Computed values

We ran r²SCAN on interstitial hydrogen in amorphous InGaZnO4 quenched at 270 K/ps (model 3 (168 atoms/cell), Fermi level at EC, reservoir ½H2) (remark: a learned potential made the glass; the activation energy is too high, to judge by measurements) and found that its sum of the lowest formation energy and the long-range migration barrier, charge +1 is 0.04 eV.
When interstitial H in amorphous Ga2O3 (180-atom sample no. 6, Fermi level at the conduction band minimum, against ½H2) is calculated with HSE (remark: a learned potential made the glass; the activation energy is too high, to judge by measurements), the sum of the lowest formation energy and the long-range migration barrier, charge +1 is 1.13 eV.